Computed values

Calculations on Ir migration by the vacancy mechanism in ZrSi2 (Cmcm) (on Si's site, paired with a vacancy of Si, axes c < a < b) with r2SCAN (remark: not checked against measurements; activation energies built on it missed their lab check) yield an E_m along [001] of 1.47 eV, an upper bound on E_m for in-plane migration in (010) of 1.58 eV, an upper limit on the migration energy for diffusion in all three dimensions of 1.73 eV and a highest saddle-point energy for solute jumps, relative to the most stable solute–vacancy pair of 1.47 eV.
With RPBE on r²SCAN geometries, we obtain for Be diffusion via vacancies in Al₃Sc (Pm3̄m, cubic) (substitutional on the Al site, paired with V_Al) (remark: not checked against measurements; activation energies built on it missed their lab check) a 3D migration barrier of 0.97 eV and a highest saddle-point energy for solute jumps, relative to the most stable solute–vacancy pair of 0.91 eV.
Calculations on Bi diffusion via vacancies in TiN (Fm3̄m, cubic) (substitutional on the Ti site, paired with V_Ti) with PBEsol on r²SCAN geometries (remark: not checked against measurements; activation energies built on it missed their lab check) yield a 3D migration barrier of 3.72 eV and a highest saddle-point energy for solute jumps, relative to the most stable solute–vacancy pair of 2.30 eV.
Calculations on diffusion of the pair of substitutional P and a vacancy on Si sites along the coincidence interface of tetragonal WSi2(110) with Ti-terminated TiN(111) (4:9 supercell match, relative rotation 0.2°, with the strain (1.2% and 0.4%) applied to TiN) with PBEsol (remark: the same calculation in r2SCAN missed its lab check; an idealized interface) yield an activation energy for migration along [1̄11] of 2.63 eV, an E_m (in-plane, ⊥ [1̄11]) of 2.63 eV, a lowest-direction migration energy relative to bulk of 1.67 eV and a migration barrier in the easiest direction minus the bulk's, plus the segregation energy of 0.50 eV.
Calculations on Ca diffusion via vacancies in ZrB₂ (P6/mmm, hexagonal) (substitutional on the Zr site, paired with V_Zr) with optB86b-vdW on r²SCAN geometries (remark: not checked against measurements; activation energies built on it missed their lab check) yield a barrier to migration parallel to the (001) plane of 5.62 eV, an upper limit on the migration energy for diffusion in all three dimensions of 8.24 eV and a highest saddle-point energy for solute jumps, relative to the most stable solute–vacancy pair of 3.51 eV.
Calculations on Ir diffusion via vacancies in ZrN (Fm3̄m, cubic) (substitutional on the N site, paired with V_N) with optB86b-vdW on r²SCAN geometries (remark: not checked against measurements; activation energies built on it missed their lab check) yield a 3D migration barrier of 3.43 eV and a highest saddle-point energy for solute jumps, relative to the most stable solute–vacancy pair of 2.60 eV.
With PBEsol, we obtain for Ca interstitial migration in Cu₂O (Pn3̄m, cubic) (path: the lowest for long-range travel, charge +2) (remark: not checked against measurements) a migration barrier of 0.18 eV.
Calculations on Ir diffusion via vacancies in ZrC (Fm3̄m, cubic) (substitutional on the Zr site, paired with V_Zr) with RPBE on r²SCAN geometries (remark: not checked against measurements; a lower path may be missing; activation energies built on it missed their lab check) yield a 3D migration barrier of 5.15 eV and a highest saddle-point energy for solute jumps, relative to the most stable solute–vacancy pair of 4.86 eV.
Calculations on Ta diffusion via vacancies in RuTi (Pm3̄m, cubic) (starting from Ta_Ru + V_Ru, lowest-energy pair with Ta moved to the Ti site) with optB86b-vdW on r²SCAN geometries (remark: not checked against measurements; an upper bound; activation energies built on it missed their lab check) yield a 3D migration barrier of 3.57 eV and a highest saddle-point energy for solute jumps, relative to the most stable solute–vacancy pair of 1.86 eV.
With r2SCAN, we obtain for in-plane migration of the substitutional Mg plus Al-site vacancy pair along the Σ3 (112)[11̄0] symmetric tilt boundary of IrAl with the CsCl structure (remark: not checked against measurements) an activation energy for migration along [11̄0] of 2.52 eV, an activation energy for migration along [111̄] of 3.36 eV, a lowest-direction migration energy relative to bulk of -0.37 eV and a migration barrier in the easiest direction minus the bulk's, plus the segregation energy of -0.04 eV.
With r2SCAN, we obtain for Si migration by the vacancy mechanism in NbC (Fm-3m) (on Nb's site, paired with a vacancy of Nb) (remark: not checked against measurements; activation energies built on it missed their lab check) a 3D migration barrier of 3.91 eV and a highest saddle-point energy for solute jumps, relative to the most stable solute–vacancy pair of 1.10 eV.
With RPBE on r²SCAN geometries, we obtain for Sb migration by the interstitial mechanism in CoSi2 (Fm-3m) (remark: not checked against measurements; a lower, disordered structure isn't counted) a 3D migration barrier of 2.10 eV and a highest saddle-point energy along the Sb diffusion path relative to bulk Sb of 5.66 eV.
With r2SCAN, we obtain for diffusion of the pair of substitutional Al and a vacancy on Ta sites along the (10-11) twin boundary in WC-type TaN (remark: not checked against measurements) an activation energy for migration along [12̄10] of 2.74 eV and an activation energy for migration along [101̄2̄] of 3.84 eV.
Calculations on diffusion of the interstitial F along the (211) twin boundary in C11b WSi2 with PBEsol (remark: not checked against measurements; some host atoms leave their sites in the lowest form) yield an activation energy for migration along [12̄0] of 1.25 eV, an activation energy for migration along [215̄] of 1.25 eV, a lowest-direction migration energy relative to bulk of 0.95 eV and a migration barrier in the easiest direction minus the bulk's, plus the segregation energy of -2.16 eV.
Calculations on Sb migration by the interstitial mechanism in BN (F-43m) (path: the lowest for long-range travel, charge -1) with HSE06 (remark: not checked against measurements) yield a migration barrier of 5.70 eV.
With RPBE on r²SCAN geometries, we obtain for Ge diffusion via vacancies in ScAl (Pm3̄m, cubic) (starting from Ge_Sc + V_Sc, lowest-energy pair with Ge moved to the Al site) (remark: not checked against measurements; an upper bound; activation energies built on it missed their lab check) a 3D migration barrier of 1.18 eV and a highest saddle-point energy for solute jumps, relative to the most stable solute–vacancy pair of 0.89 eV.